hydrogen interstitial (H_i) in a-In-Ga-Zn-O with In:Ga:Zn = 10:1:1, 177-atom model no. 3; HISS + transition-state theory with r²SCAN prefactors (remark: a learned potential made the glass; the activation energy is too high, to judge by measurements); log10 of the defect's diffusivity in cm²/s (charge +1, at 100 °C) -18.7; log10 of the defect's diffusivity in cm²/s (charge +1, at 200 °C) -15.0; log10 of the defect's diffusivity in cm²/s (charge +1, at 300 °C) -12.6; log10 of the defect's diffusivity in cm²/s (charge +1, at 400 °C) -10.9
interstitial H in amorphous In-Ga-Zn oxide (In:Ga:Zn = 2:1:3), 162-atom sample no. 6; HISS + transition-state theory with r²SCAN prefactors (remark: a learned potential made the glass; the activation energy is too high, to judge by measurements); log10 of the defect's diffusivity in cm²/s (charge +1, at 100 °C) -21.2; log10 of the defect's diffusivity in cm²/s (charge +1, at 200 °C) -16.9; log10 of the defect's diffusivity in cm²/s (charge +1, at 300 °C) -14.1; log10 of the defect's diffusivity in cm²/s (charge +1, at 400 °C) -12.2
O vacancy in a-InGaZnO4, 168-atom model no. 6; HISS + transition-state theory with r²SCAN prefactors (remark: a learned potential made the glass; not checked against measurements; the highest saddle's energy is only estimated); log10 of the defect's diffusivity in cm²/s (at 100 °C, Fermi level at the conduction band minimum, with trapping at charge 0) -22.0; log10 of the defect's diffusivity in cm²/s (at 200 °C, Fermi level at the conduction band minimum, with trapping at charge 0) -17.8; log10 of the defect's diffusivity in cm²/s (at 300 °C, Fermi level at the conduction band minimum, with trapping at charge 0) -15.0; log10 of the defect's diffusivity in cm²/s (at 400 °C, Fermi level at the conduction band minimum, with trapping at charge 0) -13.1
hydrogen interstitial defect in a-Ga-Zn-O, Ga/Zn = 1/5, 150-atom model no. 5; r²SCAN + transition-state theory (remark: a learned potential made the glass; the activation energy is too high, to judge by measurements); log10 of the defect's diffusivity in cm²/s (at 100 °C, Fermi level at the conduction band minimum, with trapping at charge -1) -17.0; log10 of the defect's diffusivity in cm²/s (at 200 °C, Fermi level at the conduction band minimum, with trapping at charge -1) -13.5; log10 of the defect's diffusivity in cm²/s (at 300 °C, Fermi level at the conduction band minimum, with trapping at charge -1) -11.2; log10 of the defect's diffusivity in cm²/s (at 400 °C, Fermi level at the conduction band minimum, with trapping at charge -1) -9.6
oxygen vacancy (V_O) in amorphous gallium zinc oxide with Ga:Zn = 1:2, 156-atom model no. 5; r²SCAN + transition-state theory (remark: a learned potential made the glass; not checked against measurements); log10 of the defect's diffusivity in cm²/s (charge +2, at 100 °C) -19.7; log10 of the defect's diffusivity in cm²/s (charge +2, at 200 °C) -15.4; log10 of the defect's diffusivity in cm²/s (charge +2, at 300 °C) -12.7; log10 of the defect's diffusivity in cm²/s (charge +2, at 400 °C) -10.8
hydrogen interstitial (H_i) in a-In-Ga-Zn-O with In:Ga:Zn = 2:3:1, 174-atom model no. 7; DD-PBE0 + transition-state theory with r²SCAN prefactors (remark: a learned potential made the glass; the activation energy is too high, to judge by measurements); log10 of the defect's diffusivity in cm²/s (charge +1, at 100 °C) -19.9; log10 of the defect's diffusivity in cm²/s (charge +1, at 200 °C) -16.0; log10 of the defect's diffusivity in cm²/s (charge +1, at 300 °C) -13.5; log10 of the defect's diffusivity in cm²/s (charge +1, at 400 °C) -11.7
oxygen vacancy in amorphous In–Ga–Zn–O (In:Ga:Zn = 5:1:3), 168-atom model no. 5; DD-PBE0 + transition-state theory with r²SCAN prefactors (remark: a learned potential made the glass; not checked against measurements); log10 of the defect's diffusivity in cm²/s (at 100 °C, Fermi level at the conduction band minimum, with trapping at charge 0) -20.2; log10 of the defect's diffusivity in cm²/s (at 200 °C, Fermi level at the conduction band minimum, with trapping at charge 0) -16.1; log10 of the defect's diffusivity in cm²/s (at 300 °C, Fermi level at the conduction band minimum, with trapping at charge 0) -13.5; log10 of the defect's diffusivity in cm²/s (at 400 °C, Fermi level at the conduction band minimum, with trapping at charge 0) -11.7
oxygen vacancy in amorphous In–Ga–Zn–O (In:Ga:Zn = 3:1:2), 168-atom model no. 4; DD-PBE0 + transition-state theory with r²SCAN prefactors (remark: a learned potential made the glass; not checked against measurements; corrected for the glass's own relaxation); log10 of the defect's diffusivity in cm²/s (charge +2, at 100 °C) -24.5; log10 of the defect's diffusivity in cm²/s (charge +2, at 200 °C) -19.4; log10 of the defect's diffusivity in cm²/s (charge +2, at 300 °C) -16.1; log10 of the defect's diffusivity in cm²/s (charge +2, at 400 °C) -13.8
an O vacancy in amorphous In-Zn oxide (In:Zn = 1:3), 153-atom sample no. 5; HSE06 (relaxed in HSE06) + transition-state theory with r²SCAN prefactors (remark: a learned potential made the glass; not checked against measurements); log10 of the defect's diffusivity in cm²/s (at 100 °C, Fermi level at the conduction band minimum, with trapping at charge 0) -16.3; log10 of the defect's diffusivity in cm²/s (at 200 °C, Fermi level at the conduction band minimum, with trapping at charge 0) -12.9; log10 of the defect's diffusivity in cm²/s (at 300 °C, Fermi level at the conduction band minimum, with trapping at charge 0) -10.7; log10 of the defect's diffusivity in cm²/s (at 400 °C, Fermi level at the conduction band minimum, with trapping at charge 0) -9.2
hydrogen interstitial (H_i) in a-In-Ga-Zn-O with In:Ga:Zn = 1:3:6, 154-atom model no. 5; HISS + transition-state theory with r²SCAN prefactors (remark: a learned potential made the glass; the activation energy is too high, to judge by measurements; the highest saddle's energy is only estimated); log10 of the defect's diffusivity in cm²/s (charge +1, at 100 °C) -21.8; log10 of the defect's diffusivity in cm²/s (charge +1, at 200 °C) -17.6; log10 of the defect's diffusivity in cm²/s (charge +1, at 300 °C) -14.8; log10 of the defect's diffusivity in cm²/s (charge +1, at 400 °C) -12.9
O vacancy in a-In2O3, 180-atom model no. 5; HSE06 (relaxed in HSE06) + transition-state theory with r²SCAN prefactors (remark: a learned potential made the glass; not checked against measurements); log10 of the defect's diffusivity in cm²/s (charge +2, at 100 °C) -16.9; log10 of the defect's diffusivity in cm²/s (charge +2, at 200 °C) -13.7; log10 of the defect's diffusivity in cm²/s (charge +2, at 300 °C) -11.6; log10 of the defect's diffusivity in cm²/s (charge +2, at 400 °C) -10.1
oxygen vacancy in amorphous In–Ga–Zn–O (In:Ga:Zn = 3:1:1), 168-atom model no. 1; DD-PBE0 + transition-state theory with r²SCAN prefactors (remark: a learned potential made the glass; not checked against measurements); log10 of the defect's diffusivity in cm²/s (charge +2, at 100 °C) -20.6; log10 of the defect's diffusivity in cm²/s (charge +2, at 200 °C) -16.2; log10 of the defect's diffusivity in cm²/s (charge +2, at 300 °C) -13.4; log10 of the defect's diffusivity in cm²/s (charge +2, at 400 °C) -11.5